{"compound": "Co1 Mn1 Sn4", "space_group": "I422, no. 97", "method": "r2SCAN", "formation energy per atom [eV/atom]": 0.06}